crystal	case	theory	remark	result
clean AlN(10-10) surface	C atom (bonded to O and Mo, and to N of the surface; C-O 1.33 Å, C-Mo 2.22 Å, C-surface N 1.35 Å) of intact adsorbed Mo(CO)6, at a coverage of 1.08/nm²	r2SCAN ΔSCF on r2SCAN+rVV10 geometries	not checked against measurements; a bond of the surface opens; less sure, as electrons probably drifted into a level that the hole pulls down	core-electron binding-energy shift of C 1s relative to C bonded to O and Mo in molybdenum hexacarbonyl vapour -2.54 eV; final-state (screening) part of the C 1s shift (relative to C bonded to O and Mo in gaseous hexacarbonylmolybdenum) -1.79 eV
Mo(110)-(2×1)-O (θ = 1/2, 3-fold hollow sites)	C atom (in C4H10O3P; bonded to 2 H, C and P) of reacted BuPO3H2 (split into C4H10O3P (on Mo) and H (on O)), at a coverage of 0.55/nm²	PBEsol ΔSCF on r2SCAN+rVV10 geometries	not checked against measurements; other products may be lower	core-level C 1s binding-energy shift (relative to C bonded to 2 H, C and P in gaseous BuPO3H2, after adding the adsorbate-free surface's work function) -0.45 eV
fluorinated monoclinic HfO2(-111), with 18.3 F per nm²	C atom (bonded to 3 F and C) of intact adsorbed CF3COOH, coverage 0.76 per nm²	HSE06 ΔSCF on r2SCAN+rVV10 geometries	not checked against measurements; the surface is metastable, as it has a lower form; a bond of the surface opens	C 1s BE shift (reference: C attached to C and 3 F in CF3COOH vapor) -0.05 eV
Si(100)-(2×1), with one NH2 and one H on each dimer, and every NH2 on the same side of the row	C atom (in C2H4; bonded to 2 H and C, and to Si of the surface; one of 2 alike) of reacted C2H4 (inserted into a surface Si-Si bond), coverage 0.85 per nm²	r2SCAN ΔSCF on r2SCAN+rVV10 geometries	not checked against measurements; other products may be lower	C 1s BE shift (reference: C attached to C and 2 H in C2H4 vapor) -2.48 eV; ΔBE_initial-state(C 1s) vs. C bonded to 2 H and C in C2H4(g) -0.04 eV; core-hole screening contribution to the C 1s binding energy shift with respect to C bound to 2 H and another C in gaseous C2H4 -2.44 eV
bare Co(0001)	C atom (in CH3; bonded to 3 H, and to 3 Co of the surface) of the adsorbed product of the step NMe2* → NMe* + CH3* (earlier: NMe2 is adsorbed alone), coverage 1.19 per nm²	r2SCAN ΔSCF on r2SCAN+rVV10 geometries	not checked against measurements; the product may have lower forms	core-level C 1s binding-energy shift (relative to C bonded to 3 H and N in gaseous HNMe2, after adding the adsorbate-free surface's work function) -2.58 eV; initial-state part of the C 1s shift (relative to C bonded to 3 H and N in gaseous HNMe2, after adding the adsorbate-free surface's work function) 1.14 eV; final-state (screening) part of the C 1s shift (relative to C bonded to 3 H and N in gaseous HNMe2, after adding the adsorbate-free surface's work function) -3.72 eV
bare Cu2O(111)	C atom (bonded to 3 H and C; one of 2 alike) of intact adsorbed Ru(EtCp)2, coverage 0.81 per nm²	PBEsol ΔSCF on r2SCAN+rVV10 geometries	not checked against measurements; another termination may be more stable; the surface is metastable, as it has a lower form	core-level C 1s binding-energy shift (relative to C bonded to 3 H and C in gaseous Ru(EtCp)2) -0.41 eV
rutile SnO2(110) hydroxylated to 4.7 terminal OH and 4.7 bridging OH per nm²	C atom (in CH4GaO; bonded to 3 H and Ga) of the adsorbed product of the step O-GaMe2* + H2O → O-GaMe(OH)* + CH4 (earlier: GaMe3 binds at O-H and loses Me as CH4), at a coverage of 0.78/nm²	HSE06 ΔSCF on r2SCAN+rVV10 geometries	not checked against measurements; the product may have lower forms	C 1s core-level shift (CLS) referenced to C with 3 H and one Ga as bonded neighbors in the free TMGa molecule -0.22 eV
bare Cu(111)	C atom (bonded to 3 H and C; one of 2 alike) of intact adsorbed 3-hexyne, coverage 0.67 per nm²	RPBE ΔSCF on r2SCAN+rVV10 geometries	not checked against measurements	core-level C 1s binding-energy shift (relative to C bonded to 3 H and C in gaseous hexyne, after adding the adsorbate-free surface's work function) -1.36 eV
Ru(0001), with a quarter layer of O in hcp hollows (2×2)	C atom (in CH3; bonded to 3 H, and to Ru of the surface) of the adsorbed product of the step InMe3 → InMe2* + Me*, coverage 0.99 per nm²	r2SCAN ΔSCF on r2SCAN+rVV10 geometries	not checked against measurements; the product may have lower forms	ΔBE(C 1s) vs. C bonded to 3 H and In in InMe3(g) (adsorbate-free surface work function added) -0.99 eV; initial-state part of the C 1s shift (relative to C bonded to 3 H and In in gaseous InMe3, after adding the adsorbate-free surface's work function) 1.59 eV; final-state (screening) part of the C 1s shift (relative to C bonded to 3 H and In in gaseous InMe3, after adding the adsorbate-free surface's work function) -2.58 eV
α-cristobalite SiO2(101) surface with 2.4 OSi(CH3)3 and 2.4 OH groups per nm²	C atom (in a molecule with no bond to the surface; bonded to 3 H and N; one of 6 alike) of intact adsorbed SiH(NMe2)3, at a coverage of 0.61/nm²	PBEsol ΔSCF on r2SCAN+rVV10 geometries	not checked against measurements; one of several forms of this termination	shift in carbon 1s binding energy from that of carbon bonded to 3 H and N in tris(dimethylamino)silane vapour -0.87 eV
clean GaN(10-10) surface	C atom (bonded to 3 H and Si; one of 3 alike) of intact adsorbed SiMe3(NMe2), at a coverage of 1.01/nm²	r2SCAN ΔSCF on r2SCAN+rVV10 geometries	not checked against measurements; at best metastable, as a reacted form is lower	C 1s CLS (reference: C bonded to 3 H and 1 Si in gaseous TMSDMA) -0.33 eV; initial-state C 1s binding-energy shift vs. C bound to 3 H and Si in gas-phase (dimethylamino)trimethylsilane (DMATMS) 0.90 eV; final-state contribution to the C 1s core-level shift relative to C bonded to 3 H and Si in gas-phase SiMe3(NMe2) -1.23 eV
hexagonal boron nitride	C at the N position neighboring a B-on-N antisite defect, at the measured lattice, charge +3, atom: C with 4 B at 1.54 to 1.59 Å, part of the defect	HSE06 ΔSCF on r2SCAN geometries	such values missed their lab check	C 1s binding energy minus that of carbon substituting for nitrogen in charge state -1 6.25 eV
adsorbate-free W (110) facet	C atom (bonded to 3 H and C) of intact adsorbed RuCpEt(CO)2, at a coverage of 0.88/nm²	r2SCAN ΔSCF on r2SCAN+rVV10 geometries	not checked against measurements	core-level C 1s binding-energy shift (relative to C bonded to 3 H and C in gaseous RuCpEt(CO)2, after adding the adsorbate-free surface's work function) -0.65 eV; initial-state part of the C 1s shift (relative to C bonded to 3 H and C in gaseous RuCpEt(CO)2, after adding the adsorbate-free surface's work function) 1.27 eV; final-state (screening) part of the C 1s shift (relative to C bonded to 3 H and C in gaseous RuCpEt(CO)2, after adding the adsorbate-free surface's work function) -1.92 eV
amorphous InGaZnO4 with 6.9 OH per nm²	C atom (in C4H13N2OZr; bonded to 3 H and N; one of 4 alike) of the adsorbed product of the step O-Zr(NMe2)3* + H2O → O-Zr(NMe2)2(OH)* + HNMe2 (earlier: Zr(NMe2)4 binds at O-H and loses NMe2 as HNMe2), coverage 0.86 per nm²	PBEsol ΔSCF on r2SCAN+rVV10 geometries	not checked against measurements; one small patch, and a learned potential made the glass; the surface is metastable, as it has a lower form; the product may have lower forms	ΔE_B C 1s relative to Zr(NMe2)4 in the gas phase, C with 3 H and N neighbours, averaged over 8 atoms -0.35 eV
adsorbate-free Ta (110) facet	C atom (in C5H5Ru; bonded to H, 2 C and Ru; one of 5 alike) of the adsorbed product of the step RuCp2 → Ru(C5H5)* + C5H5*, at a coverage of 0.81/nm²	RPBE ΔSCF on r2SCAN+rVV10 geometries	not checked against measurements; the product may have lower forms	vacuum-referenced C 1s binding-energy shift (work function of the adsorbate-free surface added) vs. C bonded to H, 2 C and Ru in gas-phase bis(cyclopentadienyl)ruthenium -1.10 eV
(0001) face of hexagonal-phase La2O3 after hydroxylation, with OH at an areal density of 10.0 nm⁻²	C atom (in C5H7O2; bonded to 3 H and C; one of 2 alike) of reacted acetylacetone (enol) (split into C5H7O2 (on La) and H (on O)), at a coverage of 0.83/nm²	r2SCAN ΔSCF on r2SCAN+rVV10 geometries	not checked against measurements; one of several forms of this termination; the surface is metastable, as it has a lower form; other products may be lower; a little less sure, as it converged slowly	ΔBE(C 1s) relative to the C bonded to 3 H and C in gaseous acacH, average of 2 such atoms -1.90 eV; final-state (screening) part of the C 1s shift (relative to C bonded to 3 H and C in gaseous Hacac, a mean over 2 such atoms) -1.18 eV
4H-carborundum	native C interstitial neighboring Sc at the Si position, 4H polytype, charge +1, on the Si site with 4 C at 1.88 to 1.89 Å and the C site with 4 Si at 1.89 Å, atom: C with 1 C at 1.26 Å, 1 Si at 1.82 Å and 1 Sc at 2.23 Å, part of the defect	PBEsol ΔSCF on r2SCAN geometries	such values missed their lab check	C 1s core-level binding energy shift relative to the average over C sites in the perfect crystal 1.32 eV
bare β-Ga2O3 (010) surface	C atom (in C6H18HfN3; bonded to 3 H and N; 2.0 Å above the adsorbate-free surface's top heavy atom; one of 5 alike) of the adsorbed product of the step Hf(NMe2)4 → Hf(NMe2)3* + NMe2*, at a coverage of 0.73/nm²	PBEsol ΔSCF on r2SCAN+rVV10 geometries	not checked against measurements; the surface is metastable, as it has a lower form; the product may have lower forms	C 1s binding-energy shift relative to gas-phase Hf(NMe2)4 (C bonded to 3 H and N), averaged over 8 atoms of this kind 0.56 eV
amorphous Al2O3 with 7.2 OH per nm²	C atom (bonded to 3 H and C; one of 3 alike) of intact adsorbed (3-aminopropyl)triethoxysilane, coverage 0.45 per nm²	HSE06 ΔSCF on r2SCAN+rVV10 geometries	not checked against measurements; one small patch, and a learned potential made the glass; the surface is metastable, as it has a lower form	core-level C 1s binding-energy shift (relative to C bonded to 3 H and C in gaseous APTES) 0.03 eV
bare β-Si3N4 (10-10) surface	C atom (in a molecule with no bond to the surface; bonded to 3 H and Ga; C-Ga 1.88 Å) of intact adsorbed GaMe3, at a coverage of 0.76/nm²	PBEsol ΔSCF on r2SCAN+rVV10 geometries	not checked against measurements; partly dissociated, with a bond stretched by over 18%; at best metastable, as a reacted form is lower; less sure, as electrons probably drifted into a level that the hole pulls down	C 1s core-level shift (CLS) referenced to C with 3 H and one Ga as bonded neighbors in the free TMGa molecule 0.79 eV